Computed values

crystal; system; functional; remark; interatomic distance between bonded O and H atoms [angstrom]; oxygen–oxygen bond length [angstrom]; accepted H-bond length (H···acceptor, O donor) [angstrom]; H-bond distance between its own H and the accepting O atom [angstrom]; vertical distance above the highest heavy atom of the adsorbate-free surface [angstrom]
silanol-terminated SiO2 (α-cristobalite, (101) face) with 4.9 single ≡Si–OH sites per nm²; "O atom (in C3H9O3Si; bonded to H and O; accepting an H bond from O, donating an H bond to O) of the adsorbed product of the step O-SiMe3* + O3 → O-SiMe2(CH2-OOOH)* (earlier: SiMe3(NMe2) binds at O-H and loses NMe2 as HNMe2), surface coverage 0.61 nm⁻²"; r²SCAN+rVV10; the product may have lower forms; 0.98; 1.42; 1.92; 2.17; 1.5